Calculated properties

formula	symmetry	method	mean atomic volume [A^3/atom]
AgPb2	I4/mcm	DFT-r2SCAN	26.1
(H3O)PbI3	R3c, #161	DFT-r2SCAN	28.5
YCd2SbO6	R3, #146	DFT-HSE06	13.3
NH4Na2I3	Cm	r2SCAN+rVV10	22.5
CaAgBi	Pnma, #62	DFT-r2SCAN	26.6
ordered K0.4Na0.6AuH3	C2/m, #12	DFT-r2SCAN	12.6
KNb3O7	I-4m2, #119	DFT-PBEsol	12.1
TaOsSb	P4/nmm, #129	DFT-r2SCAN	19.1
Si15N19	C2/m	DFT-r2SCAN	10.9
CsCuMoSe4	I-4, #82	r2SCAN+rVV10	28.4
Ir5CuZn2B2	P4/mbm	DFT-r2SCAN	12.4
Li2CaTi2N4	I41/acd, #142	DFT-r2SCAN	13.0